Calculated properties

Sc3HfPd4 [No. 166], Hf-site W, substitution level 1/4
functional: rev-vdW-DF2
remark: doubtful: it includes the strain energy of another functional's geometry
energy of substitution: 2.92 eV

Na2PdCl6 [No. 148], isolated sheet, 4L
functional: HSE06+D3
nearest-neighbor distance averaged over all atoms: 2.418 angstrom

ScInTe2 [R-3m], (10-10) surface, 10.8 Å film
functional: N12
remark: doubtful: it includes the strain energy of another functional's geometry
γ_surf: 0.53 J/m2

orthorhombic perovskite ZnGeO3, Zn-site Se, substitution level 1/8
functional: GGA-PBEsol
theoretical max. energy gap near EF: 1.619 eV
theoretical energy separation between the highest filled and lowest empty states: 0.000 eV